Simulation summary

| Compound | Symmetry | System | measured | Theory | Theoretical band gap [eV] |
|---|---|---|---|---|---|
| B2 Ba2 Cd1 O6 | C2/m | - | - | SCAN+rVV10 | 3.88 |
| SrSn | Cmcm | - | - | HSE | 0.00 |
| Al2 Co3 V1 | P4/mmm | +1.2% uniaxial strain along [001] | - | HISS | 0.00 |
| As4 Ga1 In4 Sb1 | I-4m2 | +1.5% biaxial strain in the (001) plane | - | MS-B86bl | 0.00 |
| Al2 As4 In5 Sb3 | R3m | - | - | r2SCAN0 | 0.81 |
| Cd1 In2 Mg1 Pt2 | P-4m2 | -2% biaxial strain in the (001) plane | - | GGA-PBEsol | 0.00 |
| CoNiCu | I4mm | - | - | HISS | 0.00 |
| Cd4 Pb1 Se4 Te1 | Cm | - | - | DD-r2SCANH | 2.20 |
| Al2 Cu1 | Cmcm | on the lattice of RhAl2 | unstrained Al2 Cu1 (Al2 Cu1 type, I4/mcm): band gap = 0 eV (a metal, no gap) | HSE | 0.00 |
| CuSiSbS | R3m | - | - | HSE | 0.98 |
| Ba2 H6 Mg1 | Fm-3m | - | - | HSE | 3.38 |
| As1 Br1 Te1 | P3m1 | - | - | HSE06+D3(BJ) | 1.36 |